Simulation summary

a-InGaZnO$_{4}$ (low density, 5.53 g/cc), O atom (of a hydroxyl; neighbours In at 2.19 Å (which has 6 O), In at 2.20 Å (6 O); H at 0.965 Å; 0.97 Å from the defect) at interstitial H (charge +1; as a hydroxyl; nearest metals In at 2.7 Å, In at 2.7 Å, Ga at 2.9 Å, In at 3.6 Å and Ga at 4.0 Å), spectrum broadened by 1 eV, photon energies calibrated using the experimental ZnO peak by r2SCAN with a full core hole (remark: such values missed their lab check; a learned potential made the glass) -> oxygen K-edge photoabsorption onset (defined by σ reaching 0.25 Mb) 532.62 eV, O K-edge absorption centroid position in the 528–548 eV window 539.16 eV, 1st peak energy in O K-XANES (of 3 peaks) 534.7 eV, photon energy of O K-edge absorption peak 2 of 3 537.6 eV, photon energy at the 3rd of 3 O K-edge absorption maxima 539.7 eV